W2NiAl3 in R-3m | PBEsol+DMFT | largest paramagnetic-state d-shell local moment at long times 0.010 μB | largest instantaneous d-shell magnetic moment 0.957 μB | quasiparticle mass renormalization 1.035
TiAlO3 in Pnma, -1.5% uniaxial strain parallel to [010] | PBEsol+DMFT | largest paramagnetic-state d-shell local moment at long times 0.969 μB | largest instantaneous d-shell magnetic moment 1.321 μB
SrCu3Ge4O12 in Im-3, (001) in-plane biaxial strain of -1% | PBEsol+DMFT | largest paramagnetic-state d-shell local moment at long times 0.870 μB | largest instantaneous d-shell magnetic moment 0.944 μB
HfRhCoGa in F-43m, +2.4% shear strain between [110] and [001] | PBEsol+DMFT | largest paramagnetic-state d-shell local moment at long times 0.573 μB | largest instantaneous d-shell magnetic moment 1.484 μB | quasiparticle mass renormalization 1.767
Cs2VI5Br in I4mm | PBEsol+DMFT | largest paramagnetic-state d-shell local moment at long times 1.234 μB | largest instantaneous d-shell magnetic moment 1.851 μB | quasiparticle mass renormalization 3.446
Co5Cu in P-6m2 | PBEsol+DMFT | largest paramagnetic-state d-shell local moment at long times 0.749 μB | largest instantaneous d-shell magnetic moment 1.598 μB | quasiparticle mass renormalization 2.036
Sc3Fe2Cu in P4/mmm | PBEsol+DMFT | largest paramagnetic-state d-shell local moment at long times 0.420 μB | largest instantaneous d-shell magnetic moment 1.718 μB | quasiparticle mass renormalization 1.393
Rb2CaMn2Te4 in C2/m | PBEsol+DMFT | largest paramagnetic-state d-shell local moment at long times 4.789 μB | largest instantaneous d-shell magnetic moment 4.811 μB
Fe2Co in P-3m1, -1.2% biaxial strain in the (0001) plane | PBEsol+DMFT | largest paramagnetic-state d-shell local moment at long times 1.864 μB | largest instantaneous d-shell magnetic moment 2.383 μB
Mn2S3 in R-3c | PBEsol+DMFT | largest paramagnetic-state d-shell local moment at long times 3.115 μB | largest instantaneous d-shell magnetic moment 3.420 μB
Co5Cu3 in R-3m, (0001) in-plane biaxial strain of +0.75% | PBEsol+DMFT | largest paramagnetic-state d-shell local moment at long times 1.077 μB | largest instantaneous d-shell magnetic moment 1.662 μB | quasiparticle mass renormalization 2.654
Hf4MnCu in P4/mmm, +0.5% uniaxial strain along [100] | PBEsol+DMFT | largest paramagnetic-state d-shell local moment at long times 0.877 μB | largest instantaneous d-shell magnetic moment 1.996 μB | quasiparticle mass renormalization 1.420
Hf2CoAl3 in Cmmm, in the unit cell of Ti2CoAl3 | PBEsol+DMFT | largest paramagnetic-state d-shell local moment at long times 0.398 μB | largest instantaneous d-shell magnetic moment 1.480 μB | quasiparticle mass renormalization 1.311
MnCo2Pb in Fm-3m, -1.5% uniaxial strain parallel to [001] | PBEsol+DMFT | largest paramagnetic-state d-shell local moment at long times 3.578 μB | largest instantaneous d-shell magnetic moment 3.721 μB
CrMnPt6 in P4/mmm, +2% biaxial strain in the (110) plane | PBEsol+DMFT | largest paramagnetic-state d-shell local moment at long times 4.029 μB | largest instantaneous d-shell magnetic moment 4.126 μB
V3Ru2Fe in P4/mmm, 12 GPa | PBEsol+DMFT | largest paramagnetic-state d-shell local moment at long times 0.832 μB | largest instantaneous d-shell magnetic moment 1.857 μB | quasiparticle mass renormalization 1.577